## amorphous In-Ga mixed oxide with a molar In-to-Ga ratio of 1:2, O atom (neighbours Ga at 1.87 Å (which has 4 O), Ga at 1.89 Å (4 O), Ga at 1.93 Å (4 O); 1.67 Å from the defect) at an O vacancy (charge +2; the missing O was bonded to 1 In and 2 Ga; nearest metals Ga at 2.0 Å, Ga at 2.1 Å, In at 2.2 Å, Ga at 3.3 Å and Ga at 3.5 Å)
LAK with a full core hole on r2SCAN geometries results
remark: such values missed their lab check; a learned potential made the glass
O K-edge NEXAFS onset shift referenced to the same atom without the defect: 0.22 eV
O K-edge XAS spectral centroid relative to that of the same atom in the absence of the defect: -0.39 eV